With MS2, we obtain for rock-salt ZrN in Fm-3m a density of states within about 0.2 eV of the Fermi energy of 0.324 states/eV per atom and a ⟨v_F⟩ of 10.41 10⁵ m/s. Calculations on In3GaAs2Sb2 in Pmm2 (uniaxial strain ∥ [010]: +0.5%) with r2SCAN yield an a-axis lattice constant of 4.389 Å, a unit-cell parameter b of 4.436 Å, a lattice parameter c of 12.46 Å, a D_calc of 5.526 g/cm^3, an average nearest-neighbor distance ⟨d_NN⟩ of 2.657 Å and a shortest As–neighbor distance in the first coordination shell of 2.557 Å. Calculations on GeSnC in Ima2 with SOGGA11 (remark: doubtful: it includes the strain energy of another functional's geometry) yield a formation energy of 0.54 eV/atom. Calculations on Ga2BAs3 in Cmc2_1 with SevenNet-l3i5 (machine-learned potential) yield a volume of 20.0 Å³/atom. With HSE06+D3, we obtain for C5H6N4S in P2_1 a D_calc of 1.496 g/cm^3, an average nearest-neighbor distance ⟨d_NN⟩ of 1.162 Å, an a-axis lattice constant of 3.981 Å, a unit-cell parameter b of 10.60 Å, a lattice parameter c of 16.24 Å and a conventional unit cell angle β of 92.73 degrees. With MACE-MPA-0 (machine-learned potential), we obtain for SrPbO2 in P-3m1 a bulk modulus B of 77 GPa. Calculations on W2V2S5Te3 in P3m1 with HSE06+D3(BJ) (remark: doubtful: it includes the strain energy of another functional's geometry) yield a formation energy of -0.71 eV/atom. With r2SCAN, we obtain for SbNO in I2_12_12_1 a calculated band-gap energy of 1.59 eV. Calculations on MgSnBi2 in P4/mmm with HSE06 yield a density of states within about 0.2 eV of the Fermi energy of 0.424 states/eV per atom and a ⟨v_F⟩ of 10.07 10⁵ m/s. With PBEsol, we obtain for CuGa2PSe2 in I-4m2 a lowest zone-center optical phonon frequency (negative if imaginary) of 59.86 cm⁻¹. With HSEsol, we obtain for CsKMoOF5 in Imm2 a calculated band-gap energy of 3.27 eV. Calculations on Cr5Ir in P4/mmm (external pressure of 2 GPa) with PBEsol (remark: doubtful: the average over energy may be far from the value at the Fermi level itself, and can even change the other way) yield a density of states within about 0.2 eV of the Fermi energy of 1.016 states/eV per atom. Calculations on Ca2ZnWO6 in I4/m with PBEsol yield a formation energy of -2.52 eV/atom. With PET-OMat-S (machine-learned potential), we obtain for SrMg3SiN4 in Cm (remark: without LO-TO splitting) a highest phonon wavenumber at q = 0 (without LO–TO splitting) of 840 cm⁻¹. Calculations on RbLiMoO4 in P31c (-0.5% biaxial strain in the (0001) plane) with r2SCAN yield a volume of 17.8 Å³/atom. With r2SCAN, we obtain for AlAsO4 in Cmcm an effective mass of electrons of 0.41 m0. With CAM-B3LYP, we obtain for C3H12AlN in R3m a calculated band-gap energy of 9.89 eV. With PBEsol, we obtain for MnCo2Al3 in P4/mmm a bulk modulus B of 175 GPa. Calculations on CrCo2PdN in P4/mmm with r2SCAN yield a density of states within about 0.2 eV of the Fermi energy of 0.744 states/eV per atom, a spin polarization near E_F of -14.70 % and a largest on-site spin moment of 2.779 Bohr magnetons. With PET-OMAD-S (machine-learned potential), we obtain for SnZnSeTe in Cc a bulk modulus B of 33 GPa. Calculations on ScMn2Zn4 in I4/mmm with PBEsol (remark: not the ground state) yield a bulk modulus B of 89 GPa. Calculations on ZrNiGe in P4/nmm (at 10 GPa) with PET-OMAD-S (machine-learned potential) yield a volume of 14.6 Å³/atom. Calculations on Pd3In in Pm-3m with r2SCAN yield a volume of 16.1 Å³/atom. With HSE06, we obtain for Sr2WTiO6 in C2/m a volume of 12.2 Å³/atom. Calculations on C16H28CuN2O2 in C2/c (under biaxial strain of -0.75% in the (100) plane) with HSE06+D3 yield an a-axis lattice constant of 11.01 Å, a unit-cell parameter b of 9.684 Å, a lattice parameter c of 15.91 Å, a D_calc of 1.355 g/cm^3, an average nearest-neighbor distance ⟨d_NN⟩ of 1.140 Å and a shortest C–neighbor distance in the first coordination shell of 1.080 Å. With LDA, we obtain for AgAuBi8 in C222 (remark: doubtful) a density of states within about 0.2 eV of the Fermi energy of 0.390 states/eV per atom. With PBEsol, we obtain for MgLi2GeS4 in I-42m a Voigt–Reuss–Hill shear modulus of 17.58 GPa, a Young's modulus (Voigt–Reuss–Hill average) of 46.55 GPa, a C11 of 63.73 GPa, a C12 of 43.77 GPa and a C13 of 34.28 GPa. Calculations on Mg5Cd3 in Cmmm (in the Mg5Ag3 lattice) with BEEF-vdW yield a density of states within about 0.2 eV of the Fermi energy of 0.312 states/eV per atom. Calculations on ScNbN2 in P3m1 with PBEsol yield a density of states within about 0.4 eV of the Fermi energy of 0.277 states/eV per atom and an energy relative to the ordered P63/mmc structure of 227.3 meV/atom. With WC, we obtain for Co6N in P-31m (moments aligned ferromagnetically) a density of states within about 0.2 eV of the Fermi energy of 1.205 states/eV per atom, a spin polarization near E_F of -48.79 % and a largest on-site spin moment of 1.343 Bohr magnetons. Calculations on Pb2Mg2SSe3 in P3m1 with HSE06 yield a calculated band-gap energy of 1.75 eV. Calculations on Fe4CoRh in F-43m with r2SCAN yield a density of states within about 0.2 eV of the Fermi energy of 0.828 states/eV per atom, a spin polarization near E_F of -68.74 %, a Voigt–Reuss–Hill shear modulus of 74.67 GPa, a Young's modulus (Voigt–Reuss–Hill average) of 196.5 GPa, a C11 of 284.1 GPa and a C12 of 124.6 GPa.